First-principles data

At the r²SCAN level, LiOH·H2O (space group Amm2) shows a magnetization M of 0.0 Bohr magnetons per atom. According to GGA-PBE, silver tin selenide (Ag4Sn3Se5) (space group R3m) has a magnetization M of 0.0 Bohr magnetons per atom. At the r²SCAN+U level, CoMn2F6 (space group P2/m) (remark: the magnetic order is undecided) shows a magnetization M of 1.1 Bohr magnetons per atom. According to GGA-PBE, defect chalcopyrite In2HgSe4 has a magnetization M of 0.0 Bohr magnetons per atom. At the r²SCAN level, GaAgP2Se6 (space group P-31c) shows a magnetization M of 0.0 Bohr magnetons per atom. According to GGA-PBE, lutetium tantalum boride (LuTa3B5) (space group Cmcm) has a magnetization M of 0.0 Bohr magnetons per atom. At the GGA-PBE level, W3BP2 (space group Amm2) shows a magnetization M of 0.0 Bohr magnetons per atom. According to r²SCAN+rVV10, Mg2PoTe (space group Pbam) has a magnetization M of 0.0 Bohr magnetons per atom. According to r²SCAN, rubidium niobium rhenium telluride (Rb2Nb3Re3Te6) (space group P-6) has a magnetization M of 0.0 Bohr magnetons per atom. At the GGA-PBE level, intermetallic BaSn3 (space group P63/mmc) shows a magnetization M of 0.0 Bohr magnetons per atom. According to r²SCAN, iron rhodium antimonide (FeRhSb4) (space group P2/m) has a magnetization M of 0.0 Bohr magnetons per atom. At the r²SCAN level, UN2 (space group Fm-3m) shows a magnetization M of 0.0 Bohr magnetons per atom. At the r²SCAN level, ZrPS (space group P4/nmm) shows a magnetization M of 0.0 Bohr magnetons per atom. According to r²SCAN+rVV10, UNI2 (space group Immm) has a magnetization M of 0.0 Bohr magnetons per atom. At the r²SCAN level, intermetallic Fe2IrPd (space group I4/mmm) shows a magnetization M of 0.0 Bohr magnetons per atom. At the r²SCAN+rVV10 level, intermetallic BaMgGa3 (space group I-4m2) shows a magnetization M of 0.0 Bohr magnetons per atom.